First-principles data

* In2SnTeO8 (space group Cmmm): DFT (r2SCAN) rms displacement along one axis at 298 K (In) 0.064 Å, rms displacement along one axis at 298 K (Sn) 0.062 Å, rms displacement along one axis at 298 K (Te) 0.053 Å, rms displacement along one axis at 298 K (O) 0.081 Å
* monoclinic RbAuBr<sub>4</sub> (space group P2<sub>1</sub>/c): r2SCAN+rVV10 rms displacement along one axis at 298 K (Rb) 0.194 Å, rms displacement along one axis at 298 K (Au) 0.148 Å, rms displacement along one axis at 298 K (Br) 0.183 Å
* cubic Y<sub>3</sub>Al<sub>3</sub>Cr<sub>2</sub>O<sub>12</sub> (space group Ia-3d): r2SCAN+U rms displacement along one axis at 298 K (Y) 0.061 Å, rms displacement along one axis at 298 K (Al) 0.058 Å, rms displacement along one axis at 298 K (Cr) 0.054 Å, rms displacement along one axis at 298 K (O) 0.068 Å
* K4MnMo4O15 (space group P-3): r2SCAN+U rms displacement along one axis at 298 K (K) 0.146 Å, rms displacement along one axis at 298 K (Mn) 0.100 Å, rms displacement along one axis at 298 K (Mo) 0.095 Å, rms displacement along one axis at 298 K (O) 0.126 Å